DFT-r2SCAN gives Cu$_2$Co$_2$In$_3$Sn (Pmm2) (lattice fixed to that of Cu$_2$Au$_2$In$_3$Sn) (remark: doubtful) an electronic density of states near the Fermi level (within about 0.2 eV) of 0.592 states/eV per atom.
DFT-r2SCAN gives V$_2$PdSi$_2$ (P4/mbm) ((001) plane strained biaxially by -1.5%) an electronic density of states near the Fermi level (within about 0.2 eV) of 0.833 states/eV per atom, a total energy per atom referenced to zero strain of 5.558 meV per atom and a mean in-plane normal stress in the tension-positive convention of -4.461 GPa.
SCAN gives LaFeSi$_3$ (I4mm) (uniaxial strain ∥ [110]: -4.5%) an electronic density of states near the Fermi level (within about 0.2 eV) of 0.434 states/eV per atom.
DFT-PBEsol predicts that MgSc$_3$Cu$_2$ (P4/mmm) has an electronic density of states near the Fermi level (within about 0.2 eV) of 0.750 states/eV per atom.
SCAN+rVV10 gives Pd$_2$B (Pnnm) an electronic density of states near the Fermi level (within about 0.2 eV) of 0.260 states/eV per atom.
optB86b-vdW predicts that Sr2Pt3AuGa4 (P-4m2) (+1% biaxial strain in the (001) plane) has an electronic density of states near the Fermi level (within about 0.2 eV) of 0.491 states/eV per atom.
DFT (LDA) predicts that NbCo (P2/m) has an electronic density of states near the Fermi level (within about 0.2 eV) of 1.182 states/eV per atom.
DFT-HSE06 predicts that ZrS (P-62m) has an electronic density of states near the Fermi level (within about 0.2 eV) of 0.186 states/eV per atom.
BEEF-vdW gives Mo$_2$In$_2$C (P6$_3$/mmc) ((0001) plane strained biaxially by -1%) an electronic density of states near the Fermi level (within about 0.2 eV) of 0.488 states/eV per atom, a total energy per atom referenced to zero strain of 2.919 meV per atom and a mean in-plane normal stress in the tension-positive convention of -2.662 GPa.
DFT (LDA) predicts that CdAsI (P2$_1$/m) has an electronic density of states near the Fermi level (within about 0.2 eV) of 0.191 states/eV per atom.
DFT-PBEsol predicts that V$_5$Ge (Cmmm) ((100) plane strained biaxially by +1.5%) has an electronic density of states near the Fermi level (within about 0.2 eV) of 0.958 states/eV per atom, a total energy per atom referenced to zero strain of 4.520 meV per atom and a mean in-plane normal stress in the tension-positive convention of 3.467 GPa.
DFT-PBEsol predicts that Pt$_4$Cu$_3$ (R3) has an electronic density of states near the Fermi level (within about 0.2 eV) of 0.805 states/eV per atom.
DFT-r2SCAN predicts that Ti$_5$ZnPb$_2$ (I4/mmm) (lattice fixed to that of Ti$_5$ZnGa$_2$) has an electronic density of states near the Fermi level (within about 0.2 eV) of 0.900 states/eV per atom.
DFT-PBEsol gives Co3PtCu3 (Imm2) an electronic density of states near the Fermi level (within about 0.2 eV) of 1.005 states/eV per atom, a spin polarization P close to the Fermi level of -66.69 % and a max. atomic spin moment m$_s$ of 1.622 μ_B.
DFT-HSE06 predicts that Sr$_2$CuGa (R3m) has an electronic density of states near the Fermi level (within about 0.2 eV) of 0.589 states/eV per atom and an average v$_F$ of 4.223 10⁵ m/s.
r²SCAN+D3(BJ) gives TeP$_2$ (P-3m1) (external pressure of 1 GPa) an electronic density of states near the Fermi level (within about 0.2 eV) of 0.175 states/eV per atom.
BEEF-vdW gives Hf$_4$Co$_3$Au (Pm) (lattice fixed to that of Hf$_4$Pt$_3$Au) an electronic density of states near the Fermi level (within about 0.2 eV) of 0.843 states/eV per atom.
PBEsol+SOC predicts that RuIr$_3$ (Pm-3m) has an electronic density of states near the Fermi level (within about 0.2 eV) of 0.954 states/eV per atom.
SCAN+rVV10 predicts that ordered Hf$_2$In$_{0.5}$Ga$_{0.5}$ (Cmmm) (uniaxial strain ∥ [010]: -1.2%) has an electronic density of states near the Fermi level (within about 0.2 eV) of 0.394 states/eV per atom.
HISS predicts that Ba$_2$Zn$_2$Sn (C2/c) has an electronic density of states near the Fermi level (within about 0.2 eV) of 0.490 states/eV per atom.
DFT-r2SCAN predicts that LaRuPbSi (P2$_1$/m) (uniaxial strain ∥ [010]: +1%) has an electronic density of states near the Fermi level (within about 0.2 eV) of 0.378 states/eV per atom, a total energy per atom referenced to zero strain of 0.813 meV per atom and a uniaxial stress (tension positive) of 1.216 GPa.
DFT-HSE06 gives ditungsten nitride (P4$_2$/mnm) (lattice fixed to that of Ti$_2$N) an electronic density of states near the Fermi level (within about 0.2 eV) of 0.379 states/eV per atom.
DFT-PBEsol predicts that Sr$_3$Mn$_2$O$_5$ (Cmmm) has an electronic density of states near the Fermi level (within about 0.2 eV) of 0.179 states/eV per atom, a spin polarization P close to the Fermi level of -21.86 % and a max. atomic spin moment m$_s$ of 3.129 μ_B.
r²SCAN+SOC gives UAg$_2$Ge$_2$ (I4/mmm) an electronic density of states near the Fermi level (within about 0.2 eV) of 0.491 states/eV per atom, a max. atomic spin moment m$_s$ of 2.520 μ_B and a maximum magnitude of the site-projected orbital moment of 1.331 μ_B.
HISS gives Hf$_5$Ni$_4$Ge (P4/mmm) an electronic density of states near the Fermi level (within about 0.2 eV) of 0.468 states/eV per atom.
DFT-r2SCAN predicts that LuPt$_2$Al$_2$ (P4/nmm) (uniaxial strain ∥ [110]: -1%) has an electronic density of states near the Fermi level (within about 0.2 eV) of 0.429 states/eV per atom, a total energy per atom referenced to zero strain of 0.948 meV per atom and a uniaxial stress (tension positive) of -1.630 GPa.
DFT-PBEsol gives BaRh2Sn (P63/mmc) an electronic density of states near the Fermi level (within about 0.2 eV) of 0.674 states/eV per atom and a ΔE (vs. R-3m phase) of 5.38 meV per atom.
DFT-PBEsol predicts that Ni$_4$Cu$_3$ (I4/mmm) ((001) plane strained biaxially by +0.75%) has an electronic density of states near the Fermi level (within about 0.2 eV) of 1.215 states/eV per atom, a spin polarization P close to the Fermi level of -65.04 %, a max. atomic spin moment m$_s$ of 0.461 μ_B, a total energy per atom referenced to zero strain of 0.808 meV per atom and a mean in-plane normal stress in the tension-positive convention of 1.513 GPa.
DFT-r2SCAN gives CoPtSi (P4/nmm) an electronic density of states near the Fermi level (within about 0.2 eV) of 0.694 states/eV per atom.
BLYP predicts that CGeSi$_3$ (C2/m) (external pressure of 8 GPa) has an electronic density of states near the Fermi level (within about 0.2 eV) of 0.123 states/eV per atom.
DFT-PBEsol predicts that Fe$_4$PtNi (Cmmm) ((001) plane strained biaxially by +0.8%) has an electronic density of states near the Fermi level (within about 0.2 eV) of 0.947 states/eV per atom, a spin polarization P close to the Fermi level of -17.38 %, a max. atomic spin moment m$_s$ of 2.584 μ_B, a total energy per atom referenced to zero strain of 0.418 meV per atom and a mean in-plane normal stress in the tension-positive convention of 0.989 GPa.
DFT (LDA) predicts that Sc3As2S (P-3m1) has an electronic density of states near the Fermi level (within about 0.2 eV) of 0.321 states/eV per atom.